crystal	space group	system	method	remark	result
CaCo2O4	P21/m	-	r2SCAN	-	magnetization M 0.00 μ_B/atom
CsCu2Se2(1 0 1) surface	I4/mmm	-	PBE	-	γ_surf 0.21 J/m²
CsLa2Pa2As5(0001) surface	R-3m	same orientation, cut at a different position	PBE	-	γ_surf 0.52 J/m²
InTeI	P21/c	(111) surface	r2SCAN+rVV10	-	γ_surf 0.23 J/m²
SnMoO5	P-1	-	r2SCAN	-	ΔHf -1.92 eV/atom
olivine-type beryllium aluminum oxide	-	-	r2SCAN	-	ε_elec from r2SCAN 2.99
Li2EuSiS4	I-42m	-	r2SCAN	the magnetic order is undecided	largest site-resolved magnetic moment 6.88 Bohr magnetons; saturation magnetisation μ_0M_s 0.51 T; energy gain of the FM state over the most stable alternative spin configuration 0.0 meV per magnetic atom
zinc gallate spinel	-	-	HSE06	-	computed direct gap Eg^dir 4.61 eV
KYCu2P2	P-3m1	face: (0 0 1)	r2SCAN, with faces that a learned potential relaxed and DFT didn't	-	energy of formation of a 5 nm nanocrystal based on surface slabs optimised with an ML potential instead of DFT -0.724 eV/atom
10^16.2 cm⁻³ Zn-doped GaSe from growth at 600 °C and anion share 1	-	-	r2SCAN	an upper limit	log₁₀(compensating charge density/cm⁻³) 12
SmPd2Au3	C2221	(110) surface	RPBE	-	energy of adsorption of CH3 (GGA-RPBE) 0.65 eV; ΔE_C (RPBE) 3.92 eV; RPBE ΔΔE_ads (C − CH3) 3.27 eV
Be4P6N12S(3 2 1) surface	I-43m	-	r2SCAN	may be polar	γ_surf 2.11 J/m²
Na3CuF4	P-3m1	-	r2SCAN	-	density ρ 3.30 g cm⁻³; formation energy with respect to competing phases 54 meV per atom
Mn4Ni5Sb4	P-43m	-	r2SCAN	-	average volume per atom 16.1 Å^3/atom
KVTeO6	P3	neutral missing oxygen atom	r2SCAN+U	-	change in total cell magnetization due to one vacancy 0.00 Bohr magnetons
HfO2: polar orthorhombic HfO2 with 2 La and 2 H added, and 2 Hf and 1 O removed, in charge state −2, structure dbb3ac	-	-	r2SCAN	-	energy relative to the initial configuration -5.62 eV